Task: estimate the PBEsol result for B3GaHf3Pb2 (P321, No. 150).
Answer: atomic volume 16.2 Å³/atom

Task: estimate the a learned potential, on a structure that the potential relaxed and DFT didn't result for PSSeSiZr2 (Pmm2, No. 25).
Answer: equilibrium volume V0 from ML force field relaxation only (no DFT relaxation) 17.29 Å³/atom, MLIP formation energy (MLIP-relaxed structure, no DFT relaxation) -1.341 eV atom⁻¹ and ML-potential decomposition energy (negative if stable, structure relaxed by the potential and not by DFT) 9 meV per atom